Calculated properties

rev-vdW-DF2 run on SiIOC(CH3)(CHC(CH3)(O))* on Si-terminated PtSi(011) (b < a < c setting) finished: adsorbate O–Si bond length = 1.67 Å, adsorbate Si–I bond length = 2.47 Å